DFT results

crystal & symmetry & system & theory & result \\
\hline
GaAgSSe & Amm2 & - & DFT-LDA & density of states within about 0.2 eV of the Fermi level 0.201 states/eV per atom; mean Fermi velocity 9.101 10⁵ m/s \\
Re$_{2}$YSiC & Cmcm & at a pressure of 8 GPa & DFT (PBE) & density of states within about 0.2 eV of the Fermi level 0.423 states/eV per atom \\
Ni$_{3}$Pd$_{2}$RuSi$_{3}$ & Amm2 & biaxial ε$_{∥}$ = +3%, (001) plane & DFT (PBE) & density of states within about 0.2 eV of the Fermi level 0.508 states/eV per atom \\
YFe3GaBi & P-6m2 & on the lattice of YRu3GaBi & DFT (PBEsol) & density of states within about 0.2 eV of the Fermi level 0.798 states/eV per atom; largest spin moment on one atom 2.330 μB \\